## MgYCu₂Ga₂ in No. 164, in the MgYIr₂Ga₂ lattice
GGA-PBEsol results
resistivity times mean free path, ρλ (along c): 8.890 10⁻¹⁶ Ω m²

## CaAuZn₂Sn in No. 107
GGA-PBEsol results
resistivity times mean free path, ρλ (along c): 10.87 10⁻¹⁶ Ω m²

## YAu₅ in No. 191, in the YZn₅ lattice
GGA-PBEsol results
resistivity times mean free path, ρλ (along c): 8.038 10⁻¹⁶ Ω m²

## CaTiPd2 in P4/mmm, on the lattice of CaTiNi2
r²SCAN results
resistivity times mean free path, ρλ (along c): 13.14 10⁻¹⁶ Ω m²

## PtCu₅ in No. 189
r²SCAN results
resistivity times mean free path, ρλ (along c): 9.516 10⁻¹⁶ Ω m²

## AgAuIn₄ in No. 123
GGA-PBEsol results
resistivity times mean free path, ρλ (along c): 11.21 10⁻¹⁶ Ω m²

## Y₂IrPdC in No. 123
r²SCAN results
resistivity times mean free path, ρλ (along c): 8.457 10⁻¹⁶ Ω m²

## Ir2B in P63/mmc
GGA-PBEsol results
resistivity times mean free path, ρλ (along c): 8.044 10⁻¹⁶ Ω m²

## Mg₂B in No. 166
r²SCAN+D3(BJ) results
resistivity times mean free path, ρλ (along c): 16.19 10⁻¹⁶ Ω m²

## TiTaCu₂ in No. 187
r²SCAN results
resistivity times mean free path, ρλ (along c): 8.602 10⁻¹⁶ Ω m²

## MgTi2C in R-3m
r²SCAN results
resistivity times mean free path, ρλ (along c): 25.38 10⁻¹⁶ Ω m²

## Sc₂ZrAg₃ in No. 123
r²SCAN results
resistivity times mean free path, ρλ (along c): 12.20 10⁻¹⁶ Ω m²